Computed values

CdF$_6$Hf (Fm-3m, #225) was studied in DFT-r2SCAN, where its volume equals 18.8 A^3/atom.